The (114) surface of PdCu<sub>3</sub>Zn<sub>4</sub> (I4/mmm) was studied in r2SCAN, where its E<sub>surf</sub> equals 1.29 J/m^2.
Within r2SCAN, the (51-2) surface of Li<sub>3</sub>MgGeP<sub>3</sub> (Cm) is found to have an E<sub>surf</sub> of 0.66 J/m^2.
The (331) surface of gamma-AgI was studied in r²SCAN+rVV10, where its E<sub>surf</sub> equals 0.20 J/m^2.
The (001) surface of MnSiB (I4mm) (no spin) was studied in r2SCAN (remark: may be polar), where its E<sub>surf</sub> equals 2.89 J/m^2.